Calculated properties

Calculations on ScInF₆ (space group Fm3̄m) with DD-r2SCANH yield a calculated minimum direct band gap of 12.25 eV.

With DFT-PBEsol, we obtain for cubic Tl2SiF6 (space group Fm-3m) a calculated minimum direct band gap of 4.771 eV.